Simulation summary

crystal, case, functional, remark, result
thermal ALD cycle Ru(Me-amd)2(CO)₂ / purge / CH₃OH / purge for Ru on Ru(101̄5), "doses: 10 Pa for 2 s then 100 Pa for 10 s, with 5 s purges, Me-amd: N,N'-dimethylacetamidinate", a mean-field microkinetic model on RPBE//rev-vdW-DF2 (worse than guessing on published processes), "this model missed its lab check; every site acts as a step edge in the model; the precursor already loosens a ligand as it lands; the model has no sink for the precursor's carbon, so any that stays limits growth; self-limited growth, with solid C favoured; not yet steady; growth that counts as self-limited may still rise with the dose", net Ru deposition per ALD cycle at 300 °C 0.90 atoms/nm²
LaCl₃ (101̄0), "reaction La(SCH3)* + 2 Cl* → La vacancy + LaCl2(SCH3)(g) at a top La atom (originally bonded to 8 Cl), surface unit cell of 1.96 nm²", rev-vdW-DF2//r²SCAN+rVV10, not checked against measurements, energy change on desorption of the etch product 4.96 eV
cubic zinc-blende GaN with 4.17% of the cations substituted by Sr and 4.17% by Zr, "zero stress, one Ga₄₄Sr₂Zr₂N₄₈ special quasirandom structure (SQS)", PBEsol, not checked against measurements, total energy difference with respect to the wurtzite phase 34.0 meV per formula unit
"fluorinated monoclinic HfO2(-111), with 18.3 F per nm²", "surface Hf atom (bonded to 7 O and F; 5.5 Å below the adsorbate-free surface's top heavy atom) beside intact adsorbed NMe3, coverage 0.76 per nm²", PBEsol ΔSCF on r²SCAN+rVV10 geometries, "its lab check passed, but had no case like this; the surface is metastable, as it has a lower form; a bond of the surface opens; less sure for a transition metal in a compound", Hf 4f7/2 binding energy shift relative to the substrate peak 0.09 eV